First-principles data

## Li2CdSnS4 [Pmn21, #31]
HSE06 with spin-orbit coupling results
theoretical electronic band gap: 3.05 eV
measured: optical gap = 3.26 eV (diffuse-reflectance spectroscopy)

## β-VO(PO4)
r²SCAN+U results
theoretical electronic band gap: 2.11 eV

## Rb2ThF6 [P-62m, #189]
HSE06 results
theoretical electronic band gap: 8.73 eV

## RbCdAs [P63/mmc, #194]
DD-RSH-CAM with spin-orbit coupling results
theoretical electronic band gap: 0.47 eV

## ZrI2 [R3m]
HSE06 results
theoretical electronic band gap: 0.91 eV
measured: ZrI2 (α (β-MoTe2 type), P21/m): band gap = 0.1 eV (approximate, electrical)

## CoF [Fm-3m, #225]
r²SCAN+U results
theoretical electronic band gap: 0.00 eV

## Lu4BiO4I [Cmmm, #65]
HSE06 results
theoretical electronic band gap: 1.03 eV

## Li2MgAl [F-43m, #216]
PBE results
theoretical electronic band gap: 0.00 eV

## K2PtH4 [P42/mnm, #136]
HSE06 results
theoretical electronic band gap: 4.44 eV

## GeTa3Te6 [Cmc21]
PBE results
theoretical electronic band gap: 0.00 eV

## Na2ThS3 [Immm, #71]
HSEsol results
theoretical electronic band gap: 3.21 eV

## Cs2NiSe2 [P-1, #2]
r²SCAN+rVV10 results
theoretical electronic band gap: 0.42 eV

## Cs3(TeO3)I [R3m, #160]
HSE06 results
theoretical electronic band gap: 4.61 eV

## Os3Ga2Ge3 [P-4n2]
r²SCAN results
theoretical electronic band gap: 1.16 eV

## MgBeGa2Te5 [P1, #1]
HSE06 results
theoretical electronic band gap: 2.18 eV

## Ag2MgF4 [Cmmm, #65]
HSE06 results
theoretical electronic band gap: 2.98 eV